Simulation summary

| Compound | System | Functional | Refractive index at 445 nm on HSE06's bands | Birefringence at 445 nm on HSE06's bands |
|---|---|---|---|---|
| chalcopyrite ZnSiAs2 | wavelength: 445 | HSE06 hybrid DFT | 4.18 | 0.103 |